| formula | case | theory | remark | result |
|---|---|---|---|---|
| adsorbed cyclic C(CH₂CH₃)CH₂CH₂CH₂CH₂ on the NiAl(110) surface exposing both Al and Ni | - | rev-vdW-DF2 | - | net Bader charge on the adsorbate -0.63 e; work function change on adsorption (one adsorbate per 0.94 nm²) -0.37 eV; highest harmonic wavenumber of the adsorbate 2998 cm-1 |
| Cu(cyclo[CH2CH2CHCHCH2CHCHCH]) adsorbed on Cu(111) | - | rev-vdW-DF2 | - | net Bader charge on the adsorbate 0.16 e; work function change on adsorption (one adsorbate per 0.9 nm²) -1.07 eV; highest harmonic wavenumber of the adsorbate 3080 cm-1 |
| Rh(CH3C(O)CHC(CH2)O)(acac) adsorbed on Rh(211) | acac: acetylacetonate | rev-vdW-DF2 | - | net Bader charge on the adsorbate -0.70 e; work function change on adsorption (one adsorbate per 1.78 nm²) -0.62 eV; highest harmonic wavenumber of the adsorbate 3062 cm-1 |
| CF₄ adsorption complex on hydroxylated wz-ZnO(101̄0) (3.0 terminal OH/nm², 3.0 bridging OH/nm², 3.0 H₂O/nm²) | undissociated, 0.75 molecules/nm² | r2SCAN+rVV10 | - | net Bader charge on the adsorbate -0.02 e; vacuum level shift on adsorption -0.02 eV |
| adsorbed Mo atom on F-covered Mo(321) (F coverage 5.4 nm⁻²) | surface cell area 1.11 nm² | rev-vdW-DF2 | - | net Bader charge on the adsorbate 0.34 e; work function change on adsorption -0.18 eV; highest harmonic wavenumber of the adsorbate 234 cm-1 |
| EtSH adsorbed on hydroxylated α-Al2O3(0001), with 15.3 bridging OH per nm² | undissociated, 0.73 molecules/nm² | r2SCAN+rVV10 | - | net Bader charge on the adsorbate 0.00 e; vacuum level shift on adsorption 0.50 eV |
| surface-bound SiC on PtSi (011) in the b < a < c axis setting, Si-terminated | - | rev-vdW-DF2 | - | net Bader charge on the adsorbate -0.65 e; work function change on adsorption (one adsorbate per 1.58 nm²) -0.09 eV; highest harmonic wavenumber of the adsorbate 770 cm-1 |
| SiIN(C(CH3)(NCH(CH3)2))(CH(CH3)2) adsorbed on Si-terminated NiSi2(111) | - | rev-vdW-DF2 | - | net Bader charge on the adsorbate -0.26 e; work function change on adsorption (one adsorbate per 1.54 nm²) -1.10 eV; highest harmonic wavenumber of the adsorbate 3098 cm-1 |
| adsorbed CH₃NC on Ru(0001) | - | rev-vdW-DF2 | - | net Bader charge on the adsorbate -0.53 e; work function change on adsorption (one adsorbate per 1.02 nm²) -0.45 eV; highest harmonic wavenumber of the adsorbate 3039 cm-1 |
| TiCl4 adsorbed on bare TiN(111), ending in Ti | coverage 1.08 per nm², intact | r2SCAN+rVV10 | partly dissociated, with a bond stretched by over 18%; may include a change of the slab's magnetic state; the slab's magnetism is unchecked; the slab's magnetism is probably much exaggerated; at best metastable, as a reacted form is lower in r2SCAN+rVV10 | net Bader charge on the adsorbate -2.56 e; work function change on adsorption -1.01 eV; magnitude of the adsorbate's Hirshfeld spin moment 1.39 μB |
| AlH adsorbed on CoAl(110) exposing both Al and Co atoms | - | rev-vdW-DF2 | - | net Bader charge on the adsorbate 0.84 e; work function change on adsorption (one adsorbate per 0.91 nm²) 0.05 eV; highest harmonic wavenumber of the adsorbate 1862 cm-1 |
| adsorbed CHC on Si-terminated CoSi₂(111) | - | rev-vdW-DF2 | - | net Bader charge on the adsorbate -1.48 e; work function change on adsorption (one adsorbate per 1.12 nm²) -0.23 eV; highest harmonic wavenumber of the adsorbate 3008 cm-1 |
| H2S adsorbed on bare bixbyite Y2O3(111) | coverage 0.52 per nm², intact | r2SCAN+rVV10 | at best metastable, as a reacted form is lower in r2SCAN+rVV10 | net Bader charge on the adsorbate -0.06 e; vacuum level shift on adsorption 0.35 eV |
| SiCl₄/α-cristobalite SiO₂(101) with 4.9 Si–CH₃ nm⁻² | undissociated, 0.61 molecules/nm² | r2SCAN+rVV10 | - | net Bader charge on the adsorbate 0.00 e; vacuum level shift on adsorption 0.05 eV |
| TaNBr adsorbed on N-terminated ε-TaN(10-11) | - | rev-vdW-DF2 | - | net Bader charge on the adsorbate 0.04 e; work function change on adsorption (one adsorbate per 1.12 nm²) 0.33 eV; highest harmonic wavenumber of the adsorbate 682 cm-1 |
| acetic acid adsorbed on fluorinated monoclinic HfO2(-111), with 18.3 F per nm² | undissociated, 0.76 molecules/nm² | r2SCAN+rVV10 | the surface is metastable, as it has a lower form; a bond of the surface opens | net Bader charge on the adsorbate 0.10 e; vacuum level shift on adsorption -0.75 eV |
| Hf(N(CH3)2)2 adsorbed on Si-terminated HfSi(210) (axes b < c < a) | - | rev-vdW-DF2 | - | net Bader charge on the adsorbate 0.12 e; work function change on adsorption (one adsorbate per 1.07 nm²) -1.29 eV; highest harmonic wavenumber of the adsorbate 3001 cm-1 |
| MeSO3H adsorbed on amorphous Si2N2O with 1.7 NH2, 3.4 OH and 3.4 NH per nm² | undissociated, 0.85 molecules/nm² | r2SCAN+rVV10 | one small patch, and a learned potential made the glass; the surface is metastable, as it has a lower form; at best metastable, as a reacted form is lower in r2SCAN+rVV10 | net Bader charge on the adsorbate -0.03 e; vacuum level shift on adsorption 0.42 eV |
| H/NiSi(111) (Ni/Si termination, Si precoverage 13.0 nm⁻²) | surface cell area 1.54 nm² | rev-vdW-DF2 | the search may have missed a lower arrangement of the layer | net Bader charge on the adsorbate -0.63 e; work function change on adsorption -0.09 eV; highest harmonic wavenumber of the adsorbate 2036 cm-1 |
| atomic H adsorbed on Ru/Si-terminated CsCl-type RuSi(110) | - | rev-vdW-DF2 | - | net Bader charge on the adsorbate -0.15 e; work function change on adsorption (one adsorbate per 0.97 nm²) 0.03 eV; highest harmonic wavenumber of the adsorbate 1854 cm-1 |
| Zr(NEtMe)4 adsorbed on Si(110), with one H on each top Si atom | coverage 0.60 per nm², intact | r2SCAN+rVV10 | - | net Bader charge on the adsorbate 0.00 e; vacuum level shift on adsorption -0.16 eV |
| GeCl₄ adsorbate on a hydroxylated TiO₂(001) anatase surface with a terminal OH coverage of 4.7 per nm² | undissociated, 0.78 molecules/nm² | r2SCAN+rVV10 | the real surface's reconstruction is left out | net Bader charge on the adsorbate 0.02 e; vacuum level shift on adsorption -0.11 eV |
| NH₃ on unpassivated GaSb(110) | undissociated, 0.63 molecules/nm² | r2SCAN+rVV10 | - | net Bader charge on the adsorbate 0.09 e; vacuum level shift on adsorption -0.41 eV |
| Ir(cyclo[CCH2CH2CHCHCH2CH2CH])Cp adsorbed on Ir(111) | - | rev-vdW-DF2 | - | net Bader charge on the adsorbate 0.03 e; work function change on adsorption (one adsorbate per 1.61 nm²) -1.32 eV; highest harmonic wavenumber of the adsorbate 3069 cm-1 |
| SiHF₂ adsorbed on the (131) surface of C54-phase TiSi₂ with mixed Si/Ti termination (lattice parameters a < b < c) | - | rev-vdW-DF2 | - | net Bader charge on the adsorbate -0.52 e; work function change on adsorption (one adsorbate per 1.11 nm²) 0.57 eV; highest harmonic wavenumber of the adsorbate 1346 cm-1 |
| SiHBr2 adsorbed on Sc/Si-terminated ScSi(010) (axes c < a < b) | - | rev-vdW-DF2 | the program warned about an electronic state; an adsorbate has partly split; some starts fell apart, so it may be short-lived | net Bader charge on the adsorbate -1.19 e; work function change on adsorption (one adsorbate per 1.16 nm²) 1.24 eV; highest harmonic wavenumber of the adsorbate 1663 cm-1 |
| AlMe2(OiPr) adsorbed on amorphous InGaZnO4 with 6.9 OH per nm² | undissociated, 0.86 molecules/nm² | r2SCAN+rVV10 | one small patch, and a learned potential made the glass; the surface is metastable, as it has a lower form; a bond of the surface opens | net Bader charge on the adsorbate 0.14 e; vacuum level shift on adsorption 0.13 eV |
| CH₃CH₂CH₂/MoSi₂(101̄1) (hexagonal phase, Si termination) | - | rev-vdW-DF2 | - | net Bader charge on the adsorbate -0.60 e; work function change on adsorption (one adsorbate per 1.07 nm²) -0.47 eV; highest harmonic wavenumber of the adsorbate 3005 cm-1 |
| SiMe2Cl2 adsorbed on hydroxylated monoclinic ZrO2(-111), with 4.5 bridging OH per nm² | undissociated, 0.75 molecules/nm² | r2SCAN+rVV10 | partly dissociated, with a bond stretched by over 18%; at best metastable, as a reacted form is lower in r2SCAN+rVV10; a bond of the surface opens | net Bader charge on the adsorbate 0.09 e; vacuum level shift on adsorption 0.56 eV |
| RuO₄ adsorbed on the (0001) face of β-Si₃N₄ carrying 6.0 × 10¹⁴ cm⁻² OH and 6.0 × 10¹⁴ cm⁻² NH | undissociated, 0.67 molecules/nm² | r2SCAN+rVV10 | the surface is metastable, as it has a lower form | net Bader charge on the adsorbate -0.02 e; vacuum level shift on adsorption -0.07 eV |
| ZnEt2 adsorbed on Ge(100)-(2×1), with one H on each dimer atom | undissociated, 0.78 molecules/nm² | r2SCAN+rVV10 | at best metastable, as a reacted form is lower in r2SCAN+rVV10 | net Bader charge on the adsorbate -0.04 e; vacuum level shift on adsorption 0.03 eV |
| Ru(CO)₄/RuAl(100) (Al termination, C₂H₅ precoverage 3.7 nm⁻²) | surface cell area 1.07 nm² | rev-vdW-DF2 | it may split as it lands | net Bader charge on the adsorbate -2.20 e; work function change on adsorption 0.59 eV; highest harmonic wavenumber of the adsorbate 2012 cm-1 |